Computed values

When Be diffusion by exchange with a vacancy in RuTi (#221) (on Ru's site, paired with a vacancy of Ru) is calculated with PBEsol on r2SCAN geometries (remark: the same calculation in r2SCAN missed its lab check; a structure wasn't relaxed in its final electronic state; an upper bound), the extrinsic diffusion activation energy (fixed vacancy concentration) is 3.91 eV.
When Os diffusion by exchange with a vacancy in diniobium nitride (Nb2N) (#162) (on Nb's site, paired with a vacancy of Nb) is calculated with RPBE on r2SCAN geometries (remark: the same calculation in r2SCAN missed its lab check), the extrinsic diffusion activation energy (fixed vacancy concentration) is 2.43 eV.
When Ni diffusion by exchange with a vacancy in Ta2AlC (#194) (on Al's site, paired with a vacancy of Al) is calculated with optB86b-vdW on r2SCAN geometries (remark: the same calculation in r2SCAN missed its lab check; a lower path may be missing), the extrinsic diffusion activation energy (fixed vacancy concentration) is 0.79 eV.
When Be diffusion by exchange with a vacancy in nickel monosilicide (NiSi) (#62) (on Si's site, paired with a vacancy of Si, axes b < a < c) is calculated with r2SCAN (remark: this method missed its lab check), the extrinsic diffusion activation energy (fixed vacancy concentration) is 1.04 eV.
When Sb diffusion by exchange with a vacancy in tantalum mononitride (TaN) (#187) (on N's site, paired with a vacancy of N) is calculated with optB86b-vdW on r2SCAN geometries (remark: the same calculation in r2SCAN missed its lab check; a structure wasn't relaxed in its final electronic state), the extrinsic diffusion activation energy (fixed vacancy concentration) is 3.95 eV.
When Pd diffusion by exchange with a vacancy in vanadium aluminum carbide (V2AlC) (#194) (on Al's site, paired with a vacancy of Al) is calculated with PBEsol on r2SCAN geometries (remark: the same calculation in r2SCAN missed its lab check), the extrinsic diffusion activation energy (fixed vacancy concentration) is 1.02 eV.
When K diffusion by exchange with a vacancy in niobium mononitride (NbN) (#187) (on Nb's site, paired with a vacancy of Nb) is calculated with r2SCAN (remark: this method missed its lab check; a structure wasn't relaxed in its final electronic state), the extrinsic diffusion activation energy (fixed vacancy concentration) is 2.25 eV.
We ran r2SCAN on Cr diffusion by exchange with a vacancy in nickel monoaluminide (NiAl) (#221) (on Ni's site, paired with a vacancy of Ni) (remark: this method missed its lab check; an upper bound) and found that its extrinsic diffusion activation energy (fixed vacancy concentration) is 2.79 eV.
When Fe diffusion by exchange with a vacancy in vanadium mononitride (VN) (#187) (on V's site, paired with a vacancy of V) is calculated with r2SCAN (remark: this method missed its lab check), the extrinsic diffusion activation energy (fixed vacancy concentration) is 2.14 eV.
We ran PBEsol on r2SCAN geometries on Mg diffusion by exchange with a vacancy in hafnium diboride (HfB2) (#191) (on Hf's site, paired with a vacancy of Hf) (remark: the same calculation in r2SCAN missed its lab check; may not be converged with the cell's size) and found that its extrinsic diffusion activation energy (fixed vacancy concentration) is 6.24 eV.
When Zr diffusion by exchange with a vacancy in platinum dialuminide (PtAl2) (#225) (on Al's site, paired with a vacancy of Al) is calculated with RPBE on r2SCAN geometries (remark: the same calculation in r2SCAN missed its lab check), the extrinsic diffusion activation energy (fixed vacancy concentration) is 0.74 eV.
We ran RPBE on r2SCAN geometries on Co diffusion by exchange with a vacancy in nickel disilicide (NiSi2) (#225) (on Ni's site, paired with a vacancy of Ni) (remark: the same calculation in r2SCAN missed its lab check; an upper bound) and found that its extrinsic diffusion activation energy (fixed vacancy concentration) is 3.45 eV.
When Nb migration by the vacancy mechanism in Ti5Si3 (P63/mcm) (on Ti's site, paired with a vacancy of Ti) is calculated with r2SCAN (remark: this method missed its lab check), the extrinsic diffusion activation energy (fixed vacancy concentration) is 3.15 eV.
We ran r2SCAN on Cu migration by the vacancy mechanism in Mo3Al (Pm-3n) (on Mo's site, paired with a vacancy of Mo) (remark: this method missed its lab check; an upper bound) and found that its extrinsic diffusion activation energy (fixed vacancy concentration) is 2.44 eV.
We ran r2SCAN on Au diffusion by exchange with a vacancy in iridium dioxide (IrO2) (#136) (on Ir's site, paired with a vacancy of Ir) (remark: this method missed its lab check; a structure wasn't relaxed in its final electronic state) and found that its extrinsic diffusion activation energy (fixed vacancy concentration) is 4.46 eV.
When Sb diffusion by exchange with a vacancy in Ru2Al3 (#139) (starting from Sb on Ru's site and a vacancy of Ru, whose lowest pair has Sb moved to Al's site) is calculated with r2SCAN (remark: this method missed its lab check; an upper bound), the extrinsic diffusion activation energy (fixed vacancy concentration) is 3.03 eV.
We ran r2SCAN on Na migration by the vacancy mechanism in ScAl (Pm-3m) (on Al's site, paired with a vacancy of Al) (remark: this method missed its lab check; the whole cell distorts, so it may depend on the cell's size; an upper bound) and found that its extrinsic diffusion activation energy (fixed vacancy concentration) is 2.93 eV.
When Zr migration by the vacancy mechanism in AuAl2 (Fm-3m) (on Al's site, paired with a vacancy of Al) is calculated with RPBE on r2SCAN geometries (remark: the same calculation in r2SCAN missed its lab check), the extrinsic diffusion activation energy (fixed vacancy concentration) is 0.55 eV.
When Pd migration by the vacancy mechanism in HfC (Fm-3m) (on C's site, paired with a vacancy of C) is calculated with PBEsol on r2SCAN geometries (remark: the same calculation in r2SCAN missed its lab check), the extrinsic diffusion activation energy (fixed vacancy concentration) is 3.30 eV.
We ran RPBE on r2SCAN geometries on Rh diffusion by exchange with a vacancy in ruthenium monosilicide (RuSi) (#221) (on Si's site, paired with a vacancy of Si) (remark: the same calculation in r2SCAN missed its lab check; an upper bound) and found that its extrinsic diffusion activation energy (fixed vacancy concentration) is 1.90 eV.
We ran RPBE on r2SCAN geometries on Mn diffusion by exchange with a vacancy in IrAl (#221) (on Al's site, paired with a vacancy of Al) (remark: the same calculation in r2SCAN missed its lab check) and found that its extrinsic diffusion activation energy (fixed vacancy concentration) is 2.81 eV.
We ran RPBE on r2SCAN geometries on Y diffusion by exchange with a vacancy in Ni2Al3 (#164) (on Ni's site, paired with a vacancy of Ni) (remark: the same calculation in r2SCAN missed its lab check) and found that its extrinsic diffusion activation energy (fixed vacancy concentration) is 1.42 eV.
When Pt diffusion by exchange with a vacancy in divanadium nitride (V2N) (#162) (on V's site, paired with a vacancy of V) is calculated with RPBE on r2SCAN geometries (remark: the same calculation in r2SCAN missed its lab check), the extrinsic diffusion activation energy (fixed vacancy concentration) is 2.04 eV.
We ran r2SCAN on Cd diffusion by exchange with a vacancy in zirconium mononitride (ZrN) (#225) (on N's site, paired with a vacancy of N) (remark: this method missed its lab check) and found that its extrinsic diffusion activation energy (fixed vacancy concentration) is 3.17 eV.
We ran PBEsol on r2SCAN geometries on Rh migration by the vacancy mechanism in NbAl3 (I4/mmm) (on Al's site, paired with a vacancy of Al) (remark: the same calculation in r2SCAN missed its lab check) and found that its extrinsic diffusion activation energy (fixed vacancy concentration) is 1.97 eV.
When Ni migration by the vacancy mechanism in MoP (P-6m2) (on Mo's site, paired with a vacancy of Mo) is calculated with optB86b-vdW on r2SCAN geometries (remark: the same calculation in r2SCAN missed its lab check), the extrinsic diffusion activation energy (fixed vacancy concentration) is 3.57 eV.
When Mn diffusion by exchange with a vacancy in trinickel silicide (Ni3Si) (#221) (on Ni's site, paired with a vacancy of Ni) is calculated with r2SCAN (remark: this method missed its lab check; an upper bound), the extrinsic diffusion activation energy (fixed vacancy concentration) is 1.10 eV.
When Ir diffusion by exchange with a vacancy in tungsten disilicide (WSi2) (#139) (on W's site, paired with a vacancy of W) is calculated with r2SCAN (remark: this method missed its lab check; may not be converged with the cell's size; an upper bound), the extrinsic diffusion activation energy (fixed vacancy concentration) is 6.49 eV.
When Sb diffusion by exchange with a vacancy in titanium monocarbide (TiC) (#225) (on Ti's site, paired with a vacancy of Ti) is calculated with optB86b-vdW on r2SCAN geometries (remark: the same calculation in r2SCAN missed its lab check; a lower path may be missing), the extrinsic diffusion activation energy (fixed vacancy concentration) is 3.41 eV.
We ran optB86b-vdW on r2SCAN geometries on Ge diffusion by exchange with a vacancy in zirconium monocarbide (ZrC) (#225) (on C's site, paired with a vacancy of C) (remark: the same calculation in r2SCAN missed its lab check) and found that its extrinsic diffusion activation energy (fixed vacancy concentration) is 2.96 eV.
We ran r2SCAN on Zn diffusion by exchange with a vacancy in Ti2AlC (#194) (on Al's site, paired with a vacancy of Al) (remark: this method missed its lab check) and found that its extrinsic diffusion activation energy (fixed vacancy concentration) is 0.81 eV.
When Na diffusion by exchange with a vacancy in niobium diboride (NbB2) (#191) (on Nb's site, paired with a vacancy of Nb) is calculated with r2SCAN (remark: this method missed its lab check; the ideal crystal is unstable in this method), the extrinsic diffusion activation energy (fixed vacancy concentration) is 6.28 eV.